Calculated properties

amorphous Si72Zr23P5 oxide was studied in r2SCAN+rVV10 (remark: a learned potential made the glass), where its volumetric mass density equals 2.782 g cm⁻³, its Young's modulus equals 64.7 GPa, its ⟨CN_cation⟩ equals 4.29, its average nearest-neighbor bond length equals 1.729 Å and its energy of formation from the elements equals -3.06 eV/atom.